Computed values

We ran PET-MAD-S 1.6 (machine-learned potential) on arsenopyrite FeAsS (+6.75% shear deformation between [100] and [010]) and found that its E(ε) − E(0) is 24.28 meV atom⁻¹ and its shearing stress is 8.066 GPa.